Calculated properties

| Formula | Case | Theory | Remark | Result |
|---|---|---|---|---|
| reactant complex of the gas-phase protolysis Ru(acac)2(CO)2 + N2H4 → Ru(NH2NH)(acac)(CO)2 + Hacac | singlet; Hacac: acetylacetone (enol), acac: acetylacetonate | ωB97X-D3(BJ) | - | molar entropy at 298 K and 1 bar referenced to the isolated reactants -158.5 J/(mol K); overall charge on the first reactant's atoms by Hirshfeld (stockholder) partitioning -0.16 e |
| reactant complex of the gas-phase abstraction Co(tmeda)Cl2 + CH3 → Co(CH3N(CH2)CH2CH2N(CH3)CH3)Cl2 + CH4 | triplet; tmeda: tetramethylethylenediamine | ωB97X-D3(BJ) | spin-contaminated | molar entropy at 298 K and 1 bar referenced to the isolated reactants -167.2 J/(mol K); additional inter-reactant Co–C bond distance 1.99 angstrom; Mayer bond order of the extra cobalt–carbon bond connecting the two reactant fragments 0.88; overall charge on the first reactant's atoms by Hirshfeld (stockholder) partitioning 0.02 e; net spin population on the first reactant fragment 2.33 |
| gas-phase PtF6···Al(CH3)2Cl adduct formed prior to ligand exchange to PtClF5 and Al(CH3)2F | triplet | ωB97X-D3(BJ) | - | molar entropy at 298 K and 1 bar referenced to the isolated reactants -143.6 J/(mol K); additional inter-reactant F–Al bond distance 1.93 angstrom; Mayer bond order of the extra fluorine–aluminum bond connecting the two reactant fragments 0.48; overall charge on the first reactant's atoms by Hirshfeld (stockholder) partitioning -0.19 e; net spin population on the first reactant fragment 1.01 |
| Al(C2H4)(C2H5)2···OH product complex formed by gas-phase abstraction from Al(C2H5)3 by atomic oxygen | triplet | ωB97X-D3(BJ) | - | molar entropy at 298 K and 1 bar referenced to the isolated reactants -91.2 J/(mol K); additional inter-reactant Al–O bond distance 1.72 angstrom; Mayer bond order of the extra aluminum–oxygen bond connecting the two reactant fragments 1.16; overall charge on the first reactant's atoms by Hirshfeld (stockholder) partitioning 0.42 e; net spin population on the first reactant fragment 1.96 |
| intermediate of the gas-phase ligand exchange Rh(EtCp)(CO)2 + Al(CH3)3 → Rh(CH3)(CO)2 + Al(EtCp)(CH3)2 | singlet, with both the old and the new bonds | ωB97X-D3(BJ) | - | molar entropy at 298 K and 1 bar referenced to the isolated reactants -199.3 J/(mol K); additional inter-reactant Rh–Al bond distance 2.67 angstrom; Mayer bond order of the extra rhodium–aluminum bond connecting the two reactant fragments 0.22; overall charge on the first reactant's atoms by Hirshfeld (stockholder) partitioning 0.16 e |
| pre-reactive complex for the protonolysis reaction ScBrF2 + HF → ScF3 + HBr in the gas phase | singlet | ωB97X-D3(BJ) | - | molar entropy at 298 K and 1 bar referenced to the isolated reactants -130.0 J/(mol K); overall charge on the first reactant's atoms by Hirshfeld (stockholder) partitioning -0.11 e |
| reaction intermediate (TiF4 + GeH2 → Ti(GeH2F)F3, insertion, gas phase) | singlet, with both the old and the new bonds, off the path | ωB97X-D3(BJ) | - | molar entropy at 298 K and 1 bar referenced to the isolated reactants -146.5 J/(mol K); additional inter-reactant Ti–H bond distance 2.08 angstrom; overall charge on the first reactant's atoms by Hirshfeld (stockholder) partitioning -0.18 e |
| gas-phase Sn(C2H5)2(CH3)2···Zn(C2H5)2 adduct formed prior to ligand exchange to Sn(C2H5)3(CH3) and Zn(C2H5)(CH3) | singlet | ωB97X-D3(BJ) | - | molar entropy at 298 K and 1 bar referenced to the isolated reactants -183.8 J/(mol K); overall charge on the first reactant's atoms by Hirshfeld (stockholder) partitioning 0.01 e |
| product complex for the gas-phase ligand-exchange reaction MoCl4 + GeH4 → MoHCl3 + GeH3Cl | triplet | ωB97X-D3(BJ) | - | molar entropy at 298 K and 1 bar referenced to the isolated reactants -119.7 J/(mol K); overall charge on the first reactant's atoms by Hirshfeld (stockholder) partitioning -0.15 e; net spin population on the first reactant fragment 1.99 |
| reactant complex of the gas-phase ligand exchange TiH(N(CH3)2)2Cl + SiH4 → TiH2(N(CH3)2)2 + SiH3Cl | singlet | ωB97X-D3(BJ) | - | molar entropy at 298 K and 1 bar referenced to the isolated reactants -115.4 J/(mol K); overall charge on the first reactant's atoms by Hirshfeld (stockholder) partitioning 0.02 e |
| the reactant complex of the gas-phase protolysis WBr5 + PH3 → W(PH2)Br4 + HBr | doublet | ωB97X-D3(BJ) | - | molar entropy at 298 K and 1 bar referenced to the isolated reactants -163.7 J/(mol K); overall charge on the first reactant's atoms by Hirshfeld (stockholder) partitioning -0.25 e; net spin population on the first reactant fragment 1.00 |
| reactant complex of the gas-phase ligand exchange PtH2(CH3)Cp + BH3 → PtH3Cp + BH2CH3 | singlet | ωB97X-D3(BJ) | - | molar entropy at 298 K and 1 bar referenced to the isolated reactants -140.3 J/(mol K); additional inter-reactant Pt–B bond distance 2.58 angstrom; Mayer bond order of the extra platinum–boron bond connecting the two reactant fragments 0.23; additional inter-reactant H–B bond distance 1.50 angstrom; Mayer bond order of the extra hydrogen–boron bond connecting the two reactant fragments 0.28; overall charge on the first reactant's atoms by Hirshfeld (stockholder) partitioning 0.34 e |
| product complex of the gas-phase ligand exchange Cu(dmap)2 + Zn(C2H5)2 → Cu(C2H5)(dmap) + Zn(C2H5)(dmap) | doublet; dmap: 1-dimethylamino-2-propoxide | ωB97X-D3(BJ) | - | molar entropy at 298 K and 1 bar referenced to the isolated reactants -198.3 J/(mol K); additional inter-reactant O–Zn bond distance 2.02 angstrom; Mayer bond order of the extra oxygen–zinc bond connecting the two reactant fragments 0.43; additional inter-reactant N–Zn bond distance 2.15 angstrom; Mayer bond order of the extra nitrogen–zinc bond connecting the two reactant fragments 0.28; overall charge on the first reactant's atoms by Hirshfeld (stockholder) partitioning 0.19 e |
| product adduct Ir(N(CH3)2)(CO)3···Al(N(CH3)2)2Cl of the gas-phase ligand exchange between IrCl(CO)3 and Al(N(CH3)2)3 | singlet | ωB97X-D3(BJ) | - | molar entropy at 298 K and 1 bar referenced to the isolated reactants -219.8 J/(mol K); additional inter-reactant Ir–N bond distance 2.16 angstrom; Mayer bond order of the extra iridium–nitrogen bond connecting the two reactant fragments 0.40; overall charge on the first reactant's atoms by Hirshfeld (stockholder) partitioning -0.10 e |
| product complex of the gas-phase ligand exchange Ti(N(CH3)2)2Cl2 + SiH2Cl2 → Ti(N(CH3)2)Cl3 + SiH2ClN(CH3)2 | singlet | ωB97X-D3(BJ) | - | molar entropy at 298 K and 1 bar referenced to the isolated reactants -203.8 J/(mol K); overall charge on the first reactant's atoms by Hirshfeld (stockholder) partitioning 0.10 e |
| reactant complex of the gas-phase oxidative addition Ru(acac)2(CO) + N2H4 → Ru(acac)2(NH2)2(CO) | singlet; acac: acetylacetonate | ωB97X-D3(BJ) | - | molar entropy at 298 K and 1 bar referenced to the isolated reactants -166.6 J/(mol K); overall charge on the first reactant's atoms by Hirshfeld (stockholder) partitioning -0.20 e |
| SiH2N(CH3)2···HF product complex formed by gas-phase abstraction from SiH3N(CH3)2 by atomic fluorine | doublet | ωB97X-D3(BJ) | - | molar entropy at 298 K and 1 bar referenced to the isolated reactants -112.7 J/(mol K); overall charge on the first reactant's atoms by Hirshfeld (stockholder) partitioning 0.28 e; net spin population on the first reactant fragment 1.00 |
| an intermediate of the gas-phase protolysis PtCl2(CO)2 + CH3C(O)OH → Pt(CH3C(O)O)Cl(CO)2 + HCl | singlet, whose only reacting bonds are the old H-O and the new Pt-O | ωB97X-D3(BJ) | - | molar entropy at 298 K and 1 bar referenced to the isolated reactants -167.2 J/(mol K); overall charge on the first reactant's atoms by Hirshfeld (stockholder) partitioning -0.08 e |
| product complex for the gas-phase ligand-exchange reaction WOF4 + TiCl4 → WOClF3 + TiCl3F | singlet | ωB97X-D3(BJ) | - | molar entropy at 298 K and 1 bar referenced to the isolated reactants -154.7 J/(mol K); additional inter-reactant F–Ti bond distance 2.29 angstrom; Mayer bond order of the extra fluorine–titanium bond connecting the two reactant fragments 0.22; overall charge on the first reactant's atoms by Hirshfeld (stockholder) partitioning -0.06 e |
| product complex for the gas-phase ligand-exchange reaction RhCl3 + SiH2Cl2 → RhHCl2 + SiHCl3 | singlet | ωB97X-D3(BJ) | a ground state's spin is unsure | molar entropy at 298 K and 1 bar referenced to the isolated reactants -173.2 J/(mol K) |
| product complex for the gas-phase ligand-exchange reaction GaF3 + BBr3 → GaBrF2 + BBr2F | singlet | ωB97X-D3(BJ) | - | molar entropy at 298 K and 1 bar referenced to the isolated reactants -130.1 J/(mol K); overall charge on the first reactant's atoms by Hirshfeld (stockholder) partitioning -0.08 e |
| reactant complex of the protolysis reaction MoO2F2 + (CH3)3CNH2 → MoO2((CH3)3CNH)F + HF in the gas phase | singlet | ωB97X-D3(BJ) | - | molar entropy at 298 K and 1 bar referenced to the isolated reactants -175.5 J/(mol K); overall charge on the first reactant's atoms by Hirshfeld (stockholder) partitioning -0.28 e |
| reactant complex of the gas-phase insertion TaH3Cp2 + SiF2 → TaH2(SiHF2)Cp2 | singlet | ωB97X-D3(BJ) | - | molar entropy at 298 K and 1 bar referenced to the isolated reactants -160.4 J/(mol K); overall charge on the first reactant's atoms by Hirshfeld (stockholder) partitioning 0.26 e |
| an intermediate of the gas-phase reaction MoH2Cp2 + Si(CH3)(OSiH3)3 → MoH2(CH3)Cp + Si(OSiH3)3(cyclo[CHCHCHCHCH]) | singlet, whose only reacting bonds are the old Mo-C and the new Mo-C; second reactant: a molecular model of a methyl; surface modeled: a low-k organosilicate | ωB97X-D3(BJ) | - | molar entropy at 298 K and 1 bar referenced to the isolated reactants -198.1 J/(mol K); additional inter-reactant Mo–Si bond distance 2.45 angstrom; Mayer bond order of the extra molybdenum–silicon bond connecting the two reactant fragments 0.82; additional inter-reactant H–Si bond distance 1.81 angstrom; Mayer bond order of the extra hydrogen–silicon bond connecting the two reactant fragments 0.32; overall charge on the first reactant's atoms by Hirshfeld (stockholder) partitioning 0.33 e |
| product complex of the gas-phase protolysis Sc(Me-amd)3 + H2O2 → Sc(Me-amd)2(OOH) + HMe-amd | singlet; HMe-amd: N,N'-dimethylacetamidine, Me-amd: N,N'-dimethylacetamidinate | ωB97X-D3(BJ) | - | molar entropy at 298 K and 1 bar referenced to the isolated reactants -185.7 J/(mol K); overall charge on the first reactant's atoms by Hirshfeld (stockholder) partitioning 0.12 e |
| post-reaction complex for the gas-phase silyl transfer Co(CH2CHCH2)(CO)3 + SiHCl3 → Co(SiCl3)(CO)3 + CH3CHCH2 | singlet | ωB97X-D3(BJ) | - | molar entropy at 298 K and 1 bar referenced to the isolated reactants -173.0 J/(mol K); overall charge on the first reactant's atoms by Hirshfeld (stockholder) partitioning 0.08 e |
| reactant complex of the gas-phase abstraction W((CH3)3CN)2(N(CH3)2)2 + OH → W(CH3C(CH2)(CH3)N)((CH3)3CN)(N(CH3)2)2 + H2O | doublet | ωB97X-D3(BJ) | - | molar entropy at 298 K and 1 bar referenced to the isolated reactants -146.6 J/(mol K); additional inter-reactant W–O bond distance 1.99 angstrom; Mayer bond order of the extra tungsten–oxygen bond connecting the two reactant fragments 0.97; overall charge on the first reactant's atoms by Hirshfeld (stockholder) partitioning 0.23 e; net spin population on the first reactant fragment 0.98 |
| product complex of the gas-phase protolysis Zr(N(CH3)2)4 + HCl → Zr(N(CH3)2)3Cl + HN(CH3)2 | singlet | ωB97X-D3(BJ) | - | molar entropy at 298 K and 1 bar referenced to the isolated reactants -155.7 J/(mol K); overall charge on the first reactant's atoms by Hirshfeld (stockholder) partitioning 0.17 e |
| the reactant complex of the gas-phase ligand exchange GaH2(C2H5) + AlH3 → GaH3 + AlH2(C2H5) | singlet | ωB97X-D3(BJ) | - | molar entropy at 298 K and 1 bar referenced to the isolated reactants -156.8 J/(mol K); additional inter-reactant Ga–Al bond distance 2.58 angstrom; Mayer bond order of the extra gallium–aluminum bond connecting the two reactant fragments 0.36; additional inter-reactant H–Al bond distance 1.74 angstrom; Mayer bond order of the extra hydrogen–aluminum bond connecting the two reactant fragments 0.50; overall charge on the first reactant's atoms by Hirshfeld (stockholder) partitioning 0.05 e |
| the reactant complex of the gas-phase ligand exchange TaH(CH3)2Cl2 + AlH3 → TaH2(CH3)Cl2 + AlH2(CH3) | singlet | ωB97X-D3(BJ) | - | molar entropy at 298 K and 1 bar referenced to the isolated reactants -155.5 J/(mol K); additional inter-reactant Ta–Al bond distance 2.85 angstrom; Mayer bond order of the extra tantalum–aluminum bond connecting the two reactant fragments 0.41; additional inter-reactant H–Al bond distance 1.71 angstrom; Mayer bond order of the extra hydrogen–aluminum bond connecting the two reactant fragments 0.40; overall charge on the first reactant's atoms by Hirshfeld (stockholder) partitioning 0.05 e |
| gas-phase InH2Cl···AlH3 adduct formed prior to ligand exchange to InH3 and AlH2Cl | singlet | ωB97X-D3(BJ) | - | molar entropy at 298 K and 1 bar referenced to the isolated reactants -140.4 J/(mol K); additional inter-reactant In–Al bond distance 2.72 angstrom; Mayer bond order of the extra indium–aluminum bond connecting the two reactant fragments 0.34; additional inter-reactant H–Al bond distance 1.75 angstrom; Mayer bond order of the extra hydrogen–aluminum bond connecting the two reactant fragments 0.53; overall charge on the first reactant's atoms by Hirshfeld (stockholder) partitioning 0.04 e |
| product complex for the gas-phase ligand-exchange reaction RhF6 + TiCl4 → RhClF5 + TiCl3F | quartet | ωB97X-D3(BJ) | - | molar entropy at 298 K and 1 bar referenced to the isolated reactants -138.9 J/(mol K); additional inter-reactant F–Cl bond distance 4.09 angstrom; Mayer bond order of the extra fluorine–chlorine bond connecting the two reactant fragments 0.15; length of the shorter additional bond between the reactants (F-Ti) 2.07 angstrom; F-Ti Mayer bond index for the shorter of the additional bonds between the reactant fragments 0.32; d(F–Ti) of the longer extra bond linking the two reactants 2.13 angstrom |